Lu3 Ni2 Pd1 [P4/mmm, tetragonal]
functional: GGA-PBEsol
V/N: 18 Å³ per atom

Cr1 Ti2 [I4/mmm, tetragonal]
functional: GGA-PBEsol
V/N: 15 Å³ per atom